## BaAgBi1−xPx (x = 0.267) (space group P6_3/mmc), configurationally random alloy
r²SCAN+rVV10 results
average Ag–Bi nearest-neighbor distance: 2.87 Å
average Ag–P nearest-neighbor distance: 2.58 Å

## BaSnSi3O9 (space group P-6c2), Ba vacancy
r²SCAN with HSE06 band edges results
remark: further charges may be stable
number of unpaired electrons in the -1 charge state: 1
number of unpaired electrons in the -2 charge state: 0.00

## 3C-SiC (space group F-43m), O on C's site next to interstitial H
HSE06 results
total magnetic moment in charge state +3: 0 μB
total magnetic moment in charge state +1: 0 μB

## YMo16O44 (space group P1), neutral Y vacancy, Y-rich
r²SCAN+U results
remark: Another defect let the crystal relax to a form that is 6 meV per atom lower, so the crystal is unstable at 0 K, and these numbers are for the undistorted form
change in net magnetisation: 3 μB